{"compound": "pyrochlore Lu2Ti2O7", "space_group": "Fd-3m", "method": "r2SCAN meta-GGA", "bulk modulus B0 [GPa]": 211}
{"compound": "TlIn₃Se₄", "space_group": "I422", "method": "r2SCAN, without spin-orbit coupling, over all directions", "me* [mₑ]": 0.42}
{"compound": "YInO3", "space_group": "P63cm", "system": "(11-20) surface", "method": "r2SCAN meta-GGA", "surface energy [J m-2]": 1.0}
{"compound": "LaTi₂Ir₂", "space_group": "I4/mmm", "system": "oxygen interstitial", "method": "r2SCAN meta-GGA", "E_bind (single O interstitial) [eV]": 3.41, "excess volume of the cell with one added O atom over the pristine cell [Å3]": 4.3, "ΔM_tot of the cell on adding one O atom [Bohr magnetons]": 0.00}
{"compound": "Hf₄GaP (332)", "space_group": "P4/mcc", "method": "r2SCAN+rVV10", "surface energy [J m-2]": 2.4}
{"compound": "Zn3Mo2O9", "space_group": "P21/m", "method": "an optimally tuned hybrid (PBE-based)", "tuned fraction of short-range exact exchange [%]": 23.9, "spread of the Wannier function used for tuning [Å²]": 1.03}
{"compound": "Nb₇Ru₆B₈ (101̄0)", "space_group": "P6/m", "method": "r2SCAN meta-GGA", "surface energy [J m-2]": 3.1}
{"compound": "ZnGa₂GeN₄", "space_group": "Pmn2₁", "method": "a search for surface states (r2SCAN)", "remark": "may differ on a face or cut of like energy", "calculated part of the energy gap Eg taken up by surface states [eV]": 0.13, "calculated extent of occupied surface states into the band gap [eV]": 0.10, "calculated in-gap extent of unoccupied surface states below the bulk CBM [eV]": 0.03}
{"compound": "ordered Cd₀.₈Zn₀.₂S", "space_group": "R3m", "method": "r2SCAN+rVV10", "calculated direct gap Eg^dir [eV]": 1.58}
{"compound": "LiCo₁₁Ga₂₄", "space_group": "I4/mmm", "method": "r2SCAN meta-GGA", "enthalpy of formation [eV/atom]": -0.2}
{"compound": "K₂Ca₆Si₄O₁₅", "space_group": "P2/c", "method": "r2SCAN meta-GGA", "bulk modulus B0 [GPa]": 99}
{"compound": "tin(II) bromide iodide", "space_group": "Pnma", "method": "r2SCAN+rVV10", "volume per atom [Å^3/atom]": 34}
{"compound": "TcMn₄Ge₃", "space_group": "P3̄1m", "method": "r2SCAN meta-GGA", "net spin moment [μ_B/atom]": 1.8}
{"compound": "Al4SiC4", "space_group": "P63mc", "system": "(10-10) surface", "method": "band alignment in G0W0 (on r2SCAN's bands)", "quasiparticle ionisation energy (IE) from G_0W_0 [eV]": 5.47, "one-shot GW electron affinity at the most stable facet [eV]": 3.27}
{"compound": "Sn₅Se₆", "space_group": "R3̄m", "method": "r2SCAN+rVV10", "volume per atom [Å^3/atom]": 27}
{"compound": "alpha-ZnC₂O₄·2H₂O", "method": "r2SCAN+rVV10", "calculated Eg [eV]": 3.5}